{"formula": "La3VO6", "sg": "Cmc21", "xc": "PBE+U", "net magnetic moment μ [μ_B/atom]": 0.2}
{"formula": "WMnPAs", "sg": "P3m1, trigonal", "xc": "DFT-PBEsol", "remark": "not the ground state", "net magnetic moment μ [μ_B/atom]": 0.5}
{"formula": "BaMnO3", "sg": "R3m", "case": "+3% biaxial strain in the (0001) plane", "xc": "DFT-HSE06", "net magnetic moment μ [μ_B/atom]": 0.2}
{"formula": "FeCd₂O₆", "case": "2D form", "xc": "DFT-PBEsol", "remark": "doubtful: the run may have ended in a false, metastable or unconverged electronic or spin state", "net magnetic moment μ [μ_B/atom]": 0.3}